Computed values

N$_{6}$Nb$_{4}$TaV (P$\bar{6}$, no. 174) was studied in MACE-MPA-0 (machine-learned potential), where its B$_{0}$ equals 266 GPa. La2GeI2 (C2/m) was studied in r2SCAN+rVV10, where its B$_{0}$ equals 24 GPa.